| Formula | Space group | System | Theory | Remark | M_tot per cell [μ_B] | Maximum local spin moment [μ_B] |
|---|---|---|---|---|---|---|
| trigonal ordered WS₀.₅Se₁.₅ | No. 156 | Br_Se center (site 1 of 3), 1 out of 12 | vdW-DF-cx | doubtful | 0.001 | 0.000 |
| orthorhombic ordered W₀.₇₅Mo₀.₂₅S₂ | No. 25 | Vac_W⁰ center (site 3 of 3), 24-site supercell | r2SCAN+rVV10 | - | 1.938 | 0.331 |
| H₂Al₂SO₃ | - | Vac_Al⁰ center (4-fold site) in a sheet, 32-site supercell | vdW-DF-C09 | - | 1 | 0.292 |
| tetragonal ZrSeF₂ | No. 123 | Sb_Zr center, 1 out of 8 | PBE+U | doubtful | 0.046 | 0.015 |
| cubic FeCuIr₄Se₈ | No. 216 | Fe_Ir⁰ center, 28-site supercell | hybrid DFT (HSE06) | not the ground state | 11 | 3.719 |
| TiSi3O8 | P2/m | neutral Si vacancy (site 1 of 2), 48-atom cell | DFT (PBEsol) | doubtful: the moment doesn't fit the electron count, so bands are partly filled on this k-mesh | 2.768 | 0.280 |
| trigonal Zn₃SSeTe | No. 156 | Sb_Se center, 1 out of 4 | PBE0 | doubtful | 0.000 | 0.000 |
| InGa5P5Sb | P3m1 | neutral P-on-Ga antisite (site 4 of 5), 36-atom cell | PBEsol+D3 | doubtful | 0.279 | 0.012 |